Calculations on hexagonal ordered InSe0.5S0.5 (space group P-6m2, no. 187) (-0.75% biaxial strain in the (0001) plane) with PBE0@PBE yield a computed smallest direct gap of 1.997 eV.